DFT results

Crystal  Symmetry  System  Functional  Remark  Result
In3Al5O12  Ia-3d  at 600 K  r2SCAN  -  median free path (heat carriers) 11 nm; median speed (heat carriers) 3.6 km/s; median lifetime (heat carriers) 2.8 ps
KGeH  P21/m  -  r2SCAN+rVV10  -  mean on site force constant (K) 33 N/m; mean on site force constant (Ge) 144 N/m; mean on site force constant (H) 81 N/m
Ag3SbSe4  I-42m, tetragonal  -  r2SCAN + spin-orbit coupling  The undoped crystal's own electrons and holes change the coefficient by 10 μV/K or more up to 10¹⁹ per cm³ at 300 K, up to 10²⁰ at 600 K and up to 10²⁰ at 900 K, and the second set's often at heavier doping and lower temperature too. Those values, of which some even have their sign reversed, hang on the gap, and on giving electrons and holes the same relaxation time. r2SCAN can close a real gap. HSE06 gives these bands a gap of 0.45 eV  undoped conductivity over relaxation time (a, 300 K) 0.55 ×10¹⁸ per Ω m s; undoped conductivity over relaxation time (a, 600 K) 1.6 ×10¹⁸ per Ω m s; undoped conductivity over relaxation time (a, 900 K) 3.4 ×10¹⁸ per Ω m s; undoped conductivity over relaxation time (c, 300 K) 0.54 ×10¹⁸ per Ω m s; undoped conductivity over relaxation time (c, 600 K) 1.6 ×10¹⁸ per Ω m s; undoped conductivity over relaxation time (c, 900 K) 3.2 ×10¹⁸ per Ω m s
SrPt3Al2  P6/mmm, hexagonal  conduction electrons  HSE06 + spin-orbit coupling  -  highest power factor over relaxation time (300 K) 1.4 ×10¹⁰ W/(m K² s); highest power factor over relaxation time (600 K) 1.9 ×10¹⁰ W/(m K² s); highest power factor over relaxation time (900 K) 2.8 ×10¹⁰ W/(m K² s)
Ba2InP2  Cmc21, orthorhombic  -  r2SCAN+rVV10  has imaginary modes  most imaginary phonon frequency -51 cm-1; highest phonon frequency 277 cm-1
ScPd5As  P4/mmm, tetragonal  -  r2SCAN  -  resistivity rise at 300 K 0.36 % per K; resistivity at 77 K 2.9 μΩ cm; resistivity of 8nm wire along best of three axes at 300 K 49 μΩ cm; current weighted mean free path at 300 K 24 nm; Drude lifetime at 300 K 30 fs; electronic thermal conductivity by Wiedemann Franz at 300 K 43 W/(m K)
SrAl2Si2O8  P-3c1  -  r2SCAN  -  electron Frohlich coupling 2.81; electron polaron binding 169 meV; electron polaron mass 0.85 m_e; hole Frohlich coupling 6.92; mean longitudinal polar phonon 58 meV
ordered In0.5Al0.5N  Pna21, orthorhombic  -  r2SCAN  -  mean static permittivity 10.2; mean polar phonon 83 meV; mean phonon 54 meV
magnesium hexafluorostannate  R-3, rhombohedral  at 600 K  r2SCAN  -  median free path (heat carriers) 7.6 nm; median speed (heat carriers) 2.7 km/s; median lifetime (heat carriers) 2.7 ps
TiRhAs  Pnma  electrons  r2SCAN + spin-orbit coupling  The undoped crystal's own electrons and holes change the coefficient by 10 μV/K or more up to 10²⁰ per cm³ at 300 K, up to 10²¹ at 600 K and up to 10²¹ at 900 K, and the second set's often at heavier doping and lower temperature too. Those values, of which some even have their sign reversed, hang on the overlap, and on giving electrons and holes the same relaxation time. r2SCAN can close a real gap. HSE06 gives these bands no gap  Seebeck coefficient at 300 K (doping 1e+18 per cm³) 25 μV/K; Seebeck coefficient at 300 K (doping 1e+19 per cm³) 23 μV/K; Seebeck coefficient at 300 K (doping 1e+20 per cm³) 6 μV/K; Seebeck coefficient at 300 K (doping 1e+21 per cm³) -28 μV/K
Cu2CdSiSe2S2  C2, monoclinic  -  r2SCAN + spin-orbit coupling  The undoped crystal's own electrons and holes change the coefficient by 10 μV/K or more up to 10¹⁸ per cm³ at 900 K, and the second set's often at heavier doping and lower temperature too. Those values hang on the gap, and on giving electrons and holes the same relaxation time. r2SCAN usually makes a gap too narrow. HSE06 gives these bands a gap of 1.85 eV  undoped Seebeck coefficient (best conducting, 600 K) -595 μV/K; undoped Seebeck coefficient (best conducting, 900 K) -409 μV/K; undoped Seebeck coefficient (second, 600 K) -618 μV/K; undoped Seebeck coefficient (second, 900 K) -405 μV/K; undoped Seebeck coefficient (third, 600 K) -694 μV/K; undoped Seebeck coefficient (third, 900 K) -447 μV/K
TaCoSi  Pnma, orthorhombic  conduction electrons  HSE06 + spin-orbit coupling  -  highest power factor over relaxation time (300 K) 1.1 ×10¹⁰ W/(m K² s); highest power factor over relaxation time (600 K) 2.3 ×10¹⁰ W/(m K² s); highest power factor over relaxation time (900 K) 3.1 ×10¹⁰ W/(m K² s)